Calculated properties

Calculations on I6 In2 Na1 Y1 [No. 146] with r²SCAN yield a lowest optical phonon frequency at Γ (imaginary shown as negative) of 31.83 1/cm, an average electronic part of the relative permittivity of 4.320, an orientationally averaged refractive index in the long-wavelength limit of 2.079 and an optical birefringence (extraordinary minus ordinary) of -0.052.

Calculations on C1 Ge4 Sn1 [No. 119] (at 3 GPa) with PET-OMat-S (machine-learned potential) yield a lowest optical phonon frequency at Γ (imaginary shown as negative) of 50.19 1/cm.